First-principles data

beta-Si₃N₄ by PBE -> ΔE (vs. I4̄3d phase) -99.18 meV/atom
spinel Sn3N4 (Fd-3m) by PBEsol+D3(BJ) (remark: doubtful: it includes the strain energy of another functional's geometry) -> ΔE (vs. I4̄3d phase) -179.4 meV/atom